Crystal; Symmetry; Case; Theory; Remark; Electron affinity [eV]; lab value
KPtO6I; P312; (11-20) surface, 10.4 Å film; r²SCAN; -; 5.40; -
BaThSb2; R-3m; (11-20) surface, 4.6 Å film; HSE06; -; 2.73; -
HfSe₃Tl₂; P2₁/m; (010) face, 5.9 Å thick film; BLYP; -; 3.50; -
Sn3Ge2Si; I-4m2; (100) surface, 6.5 Å film, hydrogen-capped; PBEsol; -; 3.58; -
InGeO3; P-31m; (10-10) surface, 13.9 Å film; PBEsol; -; 4.44; -
GePdS₃; -; Fe substitutional on Pd in a sheet, 1 out of 4; HSE03; doubtful; 4.56; -
rutile hafnium oxide; P4₂/mnm; (001) face, 9.6 Å thick film; r²SCAN; -; 1.72; HfO2 (phase not stated): electron affinity 2.7 eV
MgPbSSe; P6̄m2; (112̄0) face, 8.0 Å thick film; SCAN; -; 3.48; -
HgNa₂Se₄Sn; I4̄; (100) face, 6.7 Å thick film; AM05; -; 3.50; -
Ga4AlPSb4; Imm2; (100) surface, 4.2 Å film; rev-vdW-DF2; -; 4.30; -
Tl3SeF; P21/m; (010) surface, 8.4 Å film; LDA; -; 3.03; -
MgPbSe2; R3m; (11-20) surface, 12.0 Å film; LDA; -; 3.54; -
AsGa₂In₃Sb₄; Cm; (010) face, 8.9 Å thick film; PBEsol+D3(BJ); -; 3.78; -
I₄SeTl₂; I4/mmm; (101) face, 17.6 Å thick film; HISS; -; 3.64; -
Cd4HgS3Se2; R3m; (010) surface, 8.4 Å film; HLE16; -; 5.09; -
MoS₃SeW; C2/m; 2D sheet, N = 3 layers; rVV10; doubtful; 4.16; -
HgSe₆Sn₅; C2/m; (010) face, 12.5 Å thick film; r²SCAN; -; 3.94; -
Ga₂InPSb₂; Cm; (010) face, 6.4 Å thick film; r²SCAN; -; 4.54; -
Cd₂I₇Tl₃; Pbam; (010) face, 14.7 Å thick film; TASK; -; 2.78; -
γ-tellurium dioxide; -; (100) face, 4.3 Å thick film; HISS; -; 1.84; -
FInS₄Sb₂; -; Mg substitutional on Sb (5-fold site) in a sheet, 1 out of 8; r²SCAN; doubtful; 5.79; -
dicalcium silicate; C2/c; (001) face, 8.9 Å thick film; LDA; -; 2.70; -
tungsten ditelluride; P6̄m2; 2D sheet, thickness 1 layer; rVV10; -; 3.80; -
Ge₄S₃SnTe₂; R3m; (112̄0) face, 8.1 Å thick film; PBEsol; -; 4.07; -